DFT results

According to DFT (r2SCAN), gold-197 Mössbauer spectra of BaAu2Ga6 [P4/mmm] has an Au quadrupole splitting of -0.98 mm/s, a Vzz at the Au nucleus of -9.27 ×10²¹ V/m² and an EFG asymmetry (Au) of 0.00.
At the DFT (r2SCAN) level, Y3RhIrPtZn3 [P-6] shows an Ir quadrupolar coupling magnitude of 531 MHz, a frequency of the uppermost Ir NQR line of 265 MHz, a Vzz at the Pt nucleus of 21.3 ×10²¹ V/m² and an EFG asymmetry (Pt) of 0.00.